Calculated properties

an isolated pair of neutral I and Xe atoms, lowest electronic state found, relative to the separate atoms | scalar-relativistic r2SCAN (remark: not checked against measurements) | pair interaction energy at an interatomic distance of 2.4 Å: 2.935 eV | pair interaction energy at an interatomic distance of 2.6 Å: 1.342 eV | pair interaction energy at an interatomic distance of 2.8 Å: 0.543 eV | pair interaction energy at an interatomic distance of 3 Å: 0.165 eV | pair interaction energy at an interatomic distance of 3.25 Å: -0.020 eV | pair interaction energy at an interatomic distance of 3.5 Å: -0.068 eV
ruthenium–silver neutral-atom pair in isolation, pair energy minus the sum of the isolated-atom energies, lowest state found | scalar-relativistic LDA (remark: not checked against measurements) | pair interaction energy at an interatomic distance of 0.8 Å: 560.8 eV | pair interaction energy at an interatomic distance of 0.9 Å: 333.1 eV | pair interaction energy at an interatomic distance of 1 Å: 204.6 eV | pair interaction energy at an interatomic distance of 1.1 Å: 128.9 eV | pair interaction energy at an interatomic distance of 1.2 Å: 82.16 eV | pair interaction energy at an interatomic distance of 1.3 Å: 52.19 eV
lithium–boron neutral-atom pair in isolation, pair energy minus the sum of the isolated-atom energies, lowest state found | scalar-relativistic CCSD(T) (remark: not checked against measurements) | pair interaction energy at an interatomic distance of 0.05 Å: 3294.9 eV | pair interaction energy at an interatomic distance of 0.07 Å: 2137.0 eV | pair interaction energy at an interatomic distance of 0.1 Å: 1314.6 eV | pair interaction energy at an interatomic distance of 0.125 Å: 955.2 eV | pair interaction energy at an interatomic distance of 0.15 Å: 727.7 eV | pair interaction energy at an interatomic distance of 0.2 Å: 458.9 eV
sulfur–germanium neutral-atom pair in isolation, pair energy minus the sum of the isolated-atom energies, lowest state found | scalar-relativistic ωB97M-V (remark: not checked against measurements) | pair interaction energy at an interatomic distance of 1.8 Å: -4.849 eV
vanadium–lanthanum neutral-atom pair in isolation, pair energy minus the sum of the isolated-atom energies, lowest state found | scalar-relativistic ωB97M-V (remark: not checked against measurements) | pair interaction energy at an interatomic distance of 1.3 Å: 38.52 eV | pair interaction energy at an interatomic distance of 1.4 Å: 23.58 eV | pair interaction energy at an interatomic distance of 1.5 Å: 13.89 eV | pair interaction energy at an interatomic distance of 1.6 Å: 7.625 eV | pair interaction energy at an interatomic distance of 1.8 Å: 1.330 eV | pair interaction energy at an interatomic distance of 2 Å: -0.849 eV
xenon–thallium neutral-atom pair in isolation, pair energy minus the sum of the isolated-atom energies, lowest state found | scalar-relativistic PBE0 (remark: not checked against measurements) | pair interaction energy at an interatomic distance of 0.9 Å: 598.9 eV | pair interaction energy at an interatomic distance of 1 Å: 382.0 eV | pair interaction energy at an interatomic distance of 1.1 Å: 247.0 eV
neon–sulfur neutral-atom pair in isolation, pair energy minus the sum of the isolated-atom energies, lowest state found | scalar-relativistic r2SCAN (remark: not checked against measurements) | pair interaction energy at an interatomic distance of 0.35 Å: 1055.7 eV | pair interaction energy at an interatomic distance of 0.4 Å: 768.1 eV | pair interaction energy at an interatomic distance of 0.45 Å: 581.5 eV | pair interaction energy at an interatomic distance of 0.5 Å: 453.0 eV | pair interaction energy at an interatomic distance of 0.6 Å: 264.3 eV | pair interaction energy at an interatomic distance of 0.7 Å: 150.0 eV
rhodium–bismuth neutral-atom pair in isolation, pair energy minus the sum of the isolated-atom energies, lowest state found | scalar-relativistic MP2 (remark: not checked against measurements; lacks spin-orbit coupling, which matters here) | pair interaction energy at an interatomic distance of 1.2 Å: 133.9 eV | pair interaction energy at an interatomic distance of 1.3 Å: 86.53 eV | pair interaction energy at an interatomic distance of 1.4 Å: 54.86 eV | pair interaction energy at an interatomic distance of 1.5 Å: 33.59 eV | pair interaction energy at an interatomic distance of 1.6 Å: 19.51 eV
manganese–iridium neutral-atom pair in isolation, pair energy minus the sum of the isolated-atom energies, lowest state found | scalar-relativistic Hartree-Fock (remark: not checked against measurements; lacks spin-orbit coupling, which matters here) | pair interaction energy at an interatomic distance of 1 Å: 143.9 eV | pair interaction energy at an interatomic distance of 1.1 Å: 89.27 eV | pair interaction energy at an interatomic distance of 1.2 Å: 56.28 eV | pair interaction energy at an interatomic distance of 1.3 Å: 36.52 eV | pair interaction energy at an interatomic distance of 1.4 Å: 24.94 eV | pair interaction energy at an interatomic distance of 1.5 Å: 17.27 eV
an isolated pair of neutral Te and W atoms, lowest electronic state found, relative to the separate atoms | scalar-relativistic r2SCAN (remark: not checked against measurements) | pair interaction energy at an interatomic distance of 0.9 Å: 469.6 eV | pair interaction energy at an interatomic distance of 1 Å: 299.8 eV
rhodium–osmium neutral-atom pair in isolation, pair energy minus the sum of the isolated-atom energies, lowest state found | scalar-relativistic ωB97M-V (remark: not checked against measurements; lacks spin-orbit coupling, which matters here) | pair interaction energy at an interatomic distance of 1.1 Å: 143.3 eV | pair interaction energy at an interatomic distance of 1.2 Å: 85.44 eV | pair interaction energy at an interatomic distance of 1.3 Å: 50.08 eV | pair interaction energy at an interatomic distance of 1.4 Å: 28.56 eV | pair interaction energy at an interatomic distance of 1.5 Å: 15.61 eV | pair interaction energy at an interatomic distance of 1.6 Å: 7.984 eV
hydrogen–iron neutral-atom pair in isolation, pair energy minus the sum of the isolated-atom energies, lowest state found | scalar-relativistic r2SCAN (remark: not checked against measurements) | pair interaction energy at an interatomic distance of 0.6 Å: 33.49 eV | pair interaction energy at an interatomic distance of 0.7 Å: 18.78 eV | pair interaction energy at an interatomic distance of 0.8 Å: 10.37 eV | pair interaction energy at an interatomic distance of 0.9 Å: 5.264 eV | pair interaction energy at an interatomic distance of 1 Å: 2.082 eV | pair interaction energy at an interatomic distance of 1.1 Å: 0.103 eV
nitrogen–iron neutral-atom pair in isolation, pair energy minus the sum of the isolated-atom energies, lowest state found | scalar-relativistic CCSD(T) (remark: not checked against measurements) | pair interaction energy at an interatomic distance of 0.9 Å: 29.02 eV | pair interaction energy at an interatomic distance of 1 Å: 15.14 eV | pair interaction energy at an interatomic distance of 1.1 Å: 7.066 eV | pair interaction energy at an interatomic distance of 1.2 Å: 2.413 eV | pair interaction energy at an interatomic distance of 1.3 Å: -0.022 eV | pair interaction energy at an interatomic distance of 1.4 Å: -1.198 eV
gallium–gold neutral-atom pair in isolation, pair energy minus the sum of the isolated-atom energies, lowest state found | scalar-relativistic Hartree-Fock (remark: not checked against measurements) | pair interaction energy at an interatomic distance of 0.35 Å: 8481.4 eV | pair interaction energy at an interatomic distance of 0.4 Å: 5801.9 eV | pair interaction energy at an interatomic distance of 0.45 Å: 4098.4 eV | pair interaction energy at an interatomic distance of 0.5 Å: 2942.9 eV | pair interaction energy at an interatomic distance of 0.6 Å: 1542.3 eV | pair interaction energy at an interatomic distance of 0.7 Å: 856.7 eV
fluorine–platinum neutral-atom pair in isolation, pair energy minus the sum of the isolated-atom energies, lowest state found | scalar-relativistic r2SCAN (remark: not checked against measurements) | pair interaction energy at an interatomic distance of 0.25 Å: 6741.8 eV | pair interaction energy at an interatomic distance of 0.3 Å: 4334.2 eV | pair interaction energy at an interatomic distance of 0.35 Å: 2893.5 eV | pair interaction energy at an interatomic distance of 0.4 Å: 2009.8 eV | pair interaction energy at an interatomic distance of 0.45 Å: 1437.9 eV | pair interaction energy at an interatomic distance of 0.5 Å: 1045.4 eV
an isolated pair of neutral K and Ni atoms, lowest electronic state found, relative to the separate atoms | scalar-relativistic MP2 (remark: not checked against measurements) | pair interaction energy at an interatomic distance of 1.1 Å: 38.27 eV | pair interaction energy at an interatomic distance of 1.2 Å: 22.63 eV | pair interaction energy at an interatomic distance of 1.5 Å: 4.146 eV | pair interaction energy at an interatomic distance of 2 Å: 0.262 eV | pair interaction energy at an interatomic distance of 2.2 Å: -0.592 eV